Calculations on wurtzite GaN with In on 16.7% of the cation sites (stress-free, one quasi-random Ga40In8N48 cell) with LDA (remark: not checked against measurements) yield a longitudinal wave velocity along the c axis at constant electric displacement of 7.61 km s⁻¹. Calculations on wz-GaN:Zn,Si with 8.33% Zn and 8.33% Si as percentages of all cation sites (stress-free, one quasi-random Ga40Zn4Si4N48 cell) with PBEsol (remark: not checked against measurements) yield a longitudinal wave velocity along the c axis at constant electric displacement of 8.00 km s⁻¹. Calculations on wz-GaN:Li,Si with 8.33% Li and 16.7% Si as percentages of all cation sites (stress-free, one quasi-random Ga36Si8Li4N48 cell) with r2SCAN+rVV10 (remark: not checked against measurements) yield a longitudinal wave velocity along the c axis at constant electric displacement of 8.47 km s⁻¹. With r2SCAN, we obtain for wurtzite GaN with Ca on 12.5% of the cation sites and Si on 12.5% of the cation sites (stress-free, one quasi-random Ga36Ca6Si6N48 cell) (remark: not checked against measurements) a longitudinal wave velocity along the c axis at constant electric displacement of 7.82 km s⁻¹. Calculations on wurtzite AlN with B on 16.7% of the cation sites ((0001) film at +2% biaxial strain, one quasi-random Al40B8N48 cell) with r2SCAN+rVV10 (remark: not checked against measurements) yield a longitudinal wave velocity along the c axis at constant electric displacement of 10.99 km s⁻¹. With r2SCAN+rVV10, we obtain for Al-doped wurtzite Ga0.75Sc0.25N with Al on 16.7% of cation sites (stress-free, one quasi-random Ga28Sc12Al8N48 cell) (remark: not checked against measurements) a longitudinal wave velocity along the c axis at constant electric displacement of 7.67 km s⁻¹. With PBEsol, we obtain for In-doped wurtzite GaN with In on 33.3% of cation sites (stress-free, one quasi-random Ga32In16N48 cell) (remark: not checked against measurements) a longitudinal wave velocity along the c axis at constant electric displacement of 7.02 km s⁻¹. Calculations on La-doped wurtzite GaN with La on 33.3% of cation sites ((0001) film at -2% biaxial strain, one quasi-random Ga32La16N48 cell) with r2SCAN+rVV10 (remark: not checked against measurements) yield a longitudinal wave velocity along the c axis at constant electric displacement of 5.91 km s⁻¹. Calculations on wz-GaN:Zn,Mo with 6.25% Zn and 2.08% Mo as percentages of all cation sites (stress-free, one quasi-random Ga44Zn3MoN48 cell) with LDA (remark: not checked against measurements) yield a longitudinal wave velocity along the c axis at constant electric displacement of 7.85 km s⁻¹. Calculations on wz-AlN:B,Gd with 12.5% B and 12.5% Gd as percentages of all cation sites (stress-free, one quasi-random Al36B6Gd6N48 cell) with PBEsol yield a longitudinal wave velocity along the c axis at constant electric displacement of 8.15 km s⁻¹. With r2SCAN, we obtain for wz-ZnO:Li,Ga with 25% Li and 25% Ga as percentages of all cation sites (stress-free, one quasi-random Zn24Li12Ga12O48 cell) (remark: not checked against measurements) a longitudinal wave velocity along the c axis at constant electric displacement of 6.23 km s⁻¹. With r2SCAN, we obtain for wz-Al0.75Sc0.25N:Zn,Zr with 2.08% Zn and 2.08% Zr as percentages of all cation sites (stress-free, one quasi-random Al34Sc12ZrZnN48 cell) a longitudinal wave velocity along the c axis at constant electric displacement of 9.14 km s⁻¹. With r2SCAN, we obtain for Gd-doped wurtzite AlN with Gd on 41.7% of cation sites (stress-free, one quasi-random Al28Gd20N48 cell) a longitudinal wave velocity along the c axis at constant electric displacement of 6.35 km s⁻¹. Calculations on wz-Al0.75Sc0.25N:Mg,Si with 2.08% Mg and 2.08% Si as percentages of all cation sites (stress-free, one quasi-random Al34Sc12SiMgN48 cell) with LDA yield a longitudinal wave velocity along the c axis at constant electric displacement of 9.12 km s⁻¹. With PBEsol, we obtain for In-doped wurtzite AlN with In on 8.33% of cation sites ((0001) film at -1% biaxial strain, one quasi-random Al44In4N48 cell) (remark: not checked against measurements) a longitudinal wave velocity along the c axis at constant electric displacement of 10.21 km s⁻¹. With r2SCAN, we obtain for wurtzite GaN with Mg on 4.17% of the cation sites and Hf on 4.17% of the cation sites (stress-free, one quasi-random Ga44Mg2Hf2N48 cell) (remark: not checked against measurements) a longitudinal wave velocity along the c axis at constant electric displacement of 7.72 km s⁻¹. Calculations on AlN (wurtzite), O content 6.25% of anion sites, compensating cation vacancies 2.08% of cation sites ((0001) film at +1% biaxial strain, Al47N45O3 cell) with r2SCAN+rVV10 (remark: not checked against measurements) yield a longitudinal wave velocity along the c axis at constant electric displacement of 10.74 km s⁻¹. Calculations on La-doped wurtzite Al0.67Sc0.33N with La on 8.33% of cation sites (stress-free, one quasi-random Al28Sc16La4N48 cell) with PBEsol yield a longitudinal wave velocity along the c axis at constant electric displacement of 7.89 km s⁻¹. With r2SCAN+rVV10, we obtain for wz-GaN:Zn,Ge with 8.33% Zn and 8.33% Ge as percentages of all cation sites (stress-free, one quasi-random Ga40Zn4Ge4N48 cell) (remark: not checked against measurements) a longitudinal wave velocity along the c axis at constant electric displacement of 8.02 km s⁻¹. Calculations on In-doped wurtzite Al0.75Sc0.25N with In on 2.08% of cation sites (stress-free, one quasi-random Al35Sc12InN48 cell) with r2SCAN+rVV10 yield a longitudinal wave velocity along the c axis at constant electric displacement of 9.25 km s⁻¹. With r2SCAN, we obtain for wz-GaN:Ca,Hf with 16.7% Ca and 16.7% Hf as percentages of all cation sites ((0001) film at 0% biaxial strain, one quasi-random Ga32Ca8Hf8N48 cell) (remark: not checked against measurements) a longitudinal wave velocity along the c axis at constant electric displacement of 6.14 km s⁻¹. Calculations on Sc-doped wurtzite AlN with Sc on 27.1% of cation sites (stress-free, one quasi-random Al35Sc13N48 cell) with r2SCAN yield a longitudinal wave velocity along the c axis at constant electric displacement of 9.27 km s⁻¹. With HSE06, we obtain for wurtzite AlN with Dy on 4.17% of the cation sites (stress-free, one quasi-random Al46Dy2N48 cell) a longitudinal wave velocity along the c axis at constant electric displacement of 10.26 km s⁻¹. Calculations on Cd-doped wurtzite ZnO with Cd on 25% of cation sites ((0001) film at +2% biaxial strain, one quasi-random Zn36Cd12O48 cell) with r2SCAN+rVV10 (remark: not checked against measurements) yield a longitudinal wave velocity along the c axis at constant electric displacement of 5.46 km s⁻¹.